[r2SCAN meta-GGA] GaN (P6₃mc, hexagonal), wurtzite, (0001)[11̄00] shear under constant 2 GPa hydrostatic tension, other stress components relaxed, stress and strain relative to the hydrostatic state: effective elastic constant of the slowest sound wave at shear strain γ = 31.5% = 17.4 GPa
[r2SCAN meta-GGA] Cu (Fm-3m), in shear on (111) along [-1-12], other stresses relaxed (remark: past the first instability in r2SCAN): effective elastic constant of the slowest sound wave at shear strain γ = 14% = -3.7 GPa, effective elastic constant of the slowest sound wave at shear strain γ = 24.5% = -20.8 GPa
[r2SCAN meta-GGA] RuAl (Pm3̄m, cubic), (001)[100] shear loading, all other σ_ij = 0 (remark: past the first instability in r2SCAN): effective elastic constant of the slowest sound wave at shear strain γ = 17.5% = 55.8 GPa, effective elastic constant of the slowest sound wave at shear strain γ = 21% = 39.3 GPa, effective elastic constant of the slowest sound wave at shear strain γ = 24.5% = 22.1 GPa
[r2SCAN meta-GGA] InP (F4̄3m, cubic), tensile axis ∥ [110], all other σ_ij = 0: stiffness of the softest long-wavelength acoustic mode at a tensile strain of 20% = 5.2 GPa